When CuNiPuO6 (space group P42nm, #102) is calculated with r2SCAN+U, the abs(m_spin) on Cu (SOC) is 0.91 Bohr magnetons, the abs(m_spin) on Ni (SOC) is 1.51 Bohr magnetons, the abs(m_spin) on Pu (SOC) is 1.20 Bohr magnetons, the abs(m_spin) on O (SOC) is 0.18 Bohr magnetons and the net μ_spin (SOC) is 0.99 μB per formula unit.

When Ag3NbBr2Cl6 (space group C2/m, #12) is calculated with r2SCAN+rVV10, the m_h* (9° from a*) is 0.52 mₑ, the hole effective mass along [010] is 1.4 mₑ and the hole mass 9° off the c-axis is 2.8 mₑ.

We ran DFT (r2SCAN) on rubidium hydrogen selenate (RbHSeO4) (space group P1, #1) and found that its band gap E_g neglecting spin-orbit coupling (r2SCAN) is 4.66 eV.

When NaLuCr2O8 (space group I-4m2, #119) is calculated with DFT (r2SCAN), the valence-band hole effective mass within the ab plane is 4.3 mₑ and the c-axis hole effective mass is 10 mₑ.

We ran r2SCAN shifted to the HSE06 gap on K2PdO2 (space group Immm, #71) and found that its lowest photon energy with direct absorption coefficient α_dir ≥ 1 μm⁻¹ is 3.99 eV, its calculated absorption edge offset above E_g is 0.68 eV, its lowest photon energy with direct absorption coefficient α_dir ≥ 10 μm⁻¹ is 4.06 eV, its direct-transition absorption coefficient α(589 nm) is 0.00 per μm and its limiting efficiency of a 0.5-micrometre-thick solar cell based on the direct absorption spectrum is 0.1 %.

We ran DFT (r2SCAN) on La4CoSnBi (space group Cmcm, #63) and found that its plasma energy ħω_p is 2.27 eV, its rms Fermi velocity ⟨v_F²⟩^(1/2) is 3.59 ×10⁵ m/s, its interconnect figure of merit ρλ is 37.0 ×10⁻¹⁶ Ω m², its minimum unscreened plasma frequency is 1.56 eV, its plasma frequency along the direction where it is highest is 2.60 eV and its resistivity–mean free path product along the best axis is 28.7 ×10⁻¹⁶ Ω m².

We ran DFT (r2SCAN) on NiPd3 (space group I4/mmm, #139) and found that its d ln μ/d ln V of the magnetic moment μ is 0.27 and its bulk modulus −V(∂P/∂V) is 186 GPa.

When C18H24CuN6O6 (space group P-1, #2) is calculated with r2SCAN+rVV10, the electron effective mass m* is 32.00 mₑ.